First-principles data

- ReSi3Th in I4mm, No. 107: r²SCAN density ρ 9.06 g/cm3, cohesive energy per atom 5.97 eV/atom, Fermi-level density of states 0.47 per eV per atom